First-principles data

Crystal; Space group; Theory; Result
Zn3F7; Cmmm, #65; GGA-PBEsol; cell volume per atom 13.7 Å³ per atom
CaZr2Se4; P2/m, #10; r²SCAN; "lowest principal plasma energy 1.58 eV; solar absorption efficiency of a flat surface 62 %; negative of the ratio of the real to the imaginary part of the permittivity at 633 nm 0.00; optical reflectivity at a wavelength of 633 nm 22 %; T_vis (10 nm film) 56 %"